First-principles data

Q: What does DFT-r2SCAN give for PtCuAu2 intermetallic (R3m, No. 160)?
A: The E_f is 0.0 eV per atom.

Task: estimate the r²SCAN+rVV10 result for C6H5Cl3KNO5Ru (P-1, No. 2).
Answer: electron effective mass m_n* (density of states) 23 mₑ, conduction band effective density of states N_c at 300 K 2.7e+21 per cm³, gap to the next-higher conduction band 0.00 eV, m_h* 19 mₑ, hole mass m_h along the layers 16 mₑ and hole density-of-states effective mass 11 mₑ

Q: What does DFT-r2SCAN give for YNiP (yttrium nickel phosphide) (P-6m2, No. 187)?
A: The color coordinate L* is 71, the CIE 1976 a* coordinate is 6, the colour coordinate b* is 22 and the CIELAB chroma C* is 23.

Task: estimate the DFT-r2SCAN result for ScNb6Sn6 intermetallic (P6/mmm, No. 191).
Answer: volume per atom 21 A^3/atom

Q: What does DFT-r2SCAN give for La8Co2Ir intermetallic (C2/m, No. 12)?
A: The per-atom electron population of the occupied La(5d) states is 2.2, the barycentre of the filled part of the La 5d band referenced to the Fermi energy is -1.46 eV, the per-atom electron population of the occupied La(4f) states is 0.2, the barycentre of the filled part of the La 4f band referenced to the Fermi energy is -1.43 eV, the per-atom electron population of the occupied Co(3d) states is 7.9 and the barycentre of the filled part of the Co 3d band referenced to the Fermi energy is -1.50 eV.

Task: estimate the DFT-r2SCAN result for HoIr3B2 (P6/mmm).
Answer: C_abs/V of a small sphere in water (400–700 nm) 14 μm²/μm³ and C_abs/V of a small sphere in water (700–1350 nm) 4.8 μm²/μm³

Q: What does DFT-r2SCAN give for Hf7Ni3 intermetallic (P63mc, No. 186)?
A: The E_f is -0.3 eV per atom.

Q: What does DFT-r2SCAN give for La2CuAu (Pmn21)?
A: The bare conduction-electron plasma energy E_p is 2.50 eV, the smallest principal Drude plasma energy ħω_p is 2.21 eV, the position of the lowest plasmon resonance is 4.49 eV, the energy width of the transparent range above the plasmon is 0.00 eV, the plasmonic quality factor −ε_1/ε_2 at 633 nm is 0.64 and the fraction of incident sunlight absorbed by an opaque specimen is 38 %.

Q: What does DFT-r2SCAN give for PtAu2Zn8 (C2/m)?
A: The density of states at the Fermi level is 0.25 per eV per atom.

Q: What does DFT-HSE06 give for FrK2CrO4 (I-42m)?
A: The max abs(m) in Cr atomic spheres is 0.78 μB.

Task: estimate the DFT-r2SCAN result for ordered Pd3In0.5Al0.5 (P4/mmm, No. 123).
Answer: per-atom electron population of the occupied Al(3p) states 1.9 and barycentre of the filled part of the Al 3p band referenced to the Fermi energy -3.89 eV

Q: What does r²SCAN+rVV10 shifted to the HSE06 gap give for Np2H2I3Cl (P3m1)?
A: The n_o(589 nm) is 2.38 and the refractive index n_c at 589 nm is 2.28.

Q: What does DFT-r2SCAN give for Sc2CoPt (P4/mmm)?
A: The real dielectric function ε_1(633 nm) is 1.9 and the imaginary part of the dielectric constant at a wavelength of 633 nm is 14.

Q: What does r²SCAN+rVV10 give for C16H16I2O14Zn2 (C2, No. 5)?
A: The K_0 is 20 GPa.

Q: What does DFT-r2SCAN give for BaPtSn intermetallic (C2/m, No. 12)?
A: The DOS(E_F) (with SOC) is 0.43 per eV per atom.

Task: estimate the r²SCAN+rVV10 result for C12H16CaK2N12O16 (C2/m, No. 12).
Answer: electric field gradient (EFG) V_zz at potassium nuclei 0.51 ×10²¹ V/m², K-site field-gradient asymmetry parameter 0.62, size of the K NMR quadrupolar coupling C_Q 0.740 MHz, max. NQR freq. (K) 0.393 MHz, electric field gradient (EFG) V_zz at calcium nuclei 1.82 ×10²¹ V/m² and Ca-site field-gradient asymmetry parameter 0.11

Q: What does DFT-r2SCAN give for Ag2NiO3 (silver nickel oxide) (P-3m1, No. 164)?
A: The Curie transition temperature is 432 K, the T_MFA is 544 K, the Weiss constant θ is -185 K and the magnon energy bandwidth is 710 meV.

Task: estimate the DFT-r2SCAN result for Bi2Ag2S3Cl2 (P-1, No. 2).
Answer: mean atoms-in-molecules (AIM) charge on Ag 0.45 e, mean atoms-in-molecules (AIM) charge on Bi 1.42 e, mean atoms-in-molecules (AIM) charge on S -0.78 e and mean atoms-in-molecules (AIM) charge on Cl -0.70 e

Task: estimate the DFT-r2SCAN result for AgNbS3 (silver niobium sulfide) (Cmcm, No. 63).
Answer: color coordinate L* 69, CIE 1976 a* coordinate 0.00, colour coordinate b* -3 and CIELAB chroma C* 3

Task: estimate the DFT-HSE06 result for Zn3AsI2Cl (Pm, No. 6).
Answer: calculated bandgap 2.1 eV

Task: estimate the DFT-r2SCAN result for PdPt6Sb2 (palladium platinum antimonide) (Immm, No. 71).
Answer: per-atom electron population of the occupied Pd(4d) states 9.3, barycentre of the filled part of the Pd 4d band referenced to the Fermi energy -2.44 eV, per-atom electron population of the occupied Pt(5d) states 9.1, barycentre of the filled part of the Pt 5d band referenced to the Fermi energy -3.28 eV, per-atom electron population of the occupied Sb(5s) states 1.6 and barycentre of the filled part of the Sb 5s band referenced to the Fermi energy -10.48 eV

Q: What does r²SCAN+U give for PbFe3P4O14 (P21/c, No. 14)?
A: The m*_h,b is 16 mₑ.

Task: estimate the DFT-r2SCAN result for Sr2MgPt4Sn3 (P-4m2).
Answer: color coordinate L* 79, CIE 1976 a* coordinate -7, colour coordinate b* 11 and CIELAB chroma C* 13

Task: estimate the DFT-r2SCAN result for Mg6PdAu2 intermetallic (P-3m1, No. 164).
Answer: color coordinate L* 90, CIE 1976 a* coordinate -2, colour coordinate b* 1 and CIELAB chroma C* 2

Task: estimate the r²SCAN+rVV10 result for CsNaCuAs (cesium sodium copper arsenide) (P21/m, No. 11).
Answer: b-axis electron effective mass 0.12 mₑ, electron effective mass at 16° from [101] 0.63 mₑ and electron effective mass at 16° from [10−1] 0.86 mₑ

Task: estimate the DFT-r2SCAN result for Sr2Pt4Ga3Bi intermetallic (P-4m2, No. 115).
Answer: density of states at the Fermi level 0.38 per eV per atom

Task: estimate the DFT-r2SCAN result for NaIrIn5 intermetallic (P4/mmm, No. 123).
Answer: mean atoms-in-molecules (AIM) charge on Na 0.81 e, mean atoms-in-molecules (AIM) charge on Ir -1.35 e and mean atoms-in-molecules (AIM) charge on In 0.11 e

Q: What does DFT-r2SCAN give for Hf2Zn3Al intermetallic (Pmm2, No. 25)?
A: The elastic tensor component C44 is 89.0 GPa, the elastic tensor component C55 is 102 GPa and the elastic tensor component C66 is 102 GPa.

Q: What does DFT-r2SCAN give for Pd3AuZn6 intermetallic (P21/m, No. 11)?
A: The volume per atom is 14 A^3/atom.

Q: What does DFT-r2SCAN give for PdPt9Ga2 intermetallic (P4/mmm, No. 123)?
A: The worst-axis resistivity scaling figure of merit ρ_0 × λ is 12.6 ×10⁻¹⁶ Ω m².

Task: estimate the DFT-r2SCAN result for CoCuSn4 intermetallic (P4/mmm, No. 123) (remark: metallic, and in good metals electrons carry most of the heat).
Answer: electronic thermal conductivity from the Wiedemann–Franz law at 300 K 48 W m⁻¹ K⁻¹, Pugh's ratio B/G 2.20, speed of sound (longitudinal) 3.97 km s⁻¹, v_t 2.11 km s⁻¹, average elastic wave velocity v_m 2.36 km s⁻¹, Debye temperature 256 K and κ_min 0.61 W m⁻¹ K⁻¹

Task: estimate the DFT-r2SCAN result for La2CuAl3 intermetallic (P63/mmc, No. 194).
Answer: hyperbolic bandwidth 0.00 eV and mean imaginary part of the interband dielectric function from 800 to 2500 nm 46